According to RPBE, a sheet of ScSbSe2Te has a calculated energy gap of 1.36 eV.